formula; symmetry; functional; speed of sound (shear waves, polycrystal) [km/s]; Θ_D (elastic) [K]
ordered Zn0.5Cd0.5In2O4; F-43m; DFT (PBE); 2.741; 380.6
ordered CdSnAs0.5P1.5; C2; PET-OMAD-S (machine-learned potential); 2.389; 268.8
W2MoO9; Cmmm; r2SCAN+rVV10; 4.587; 616.2
NiCoB2; Amm2; DFT (PBEsol); 4.312; 726.1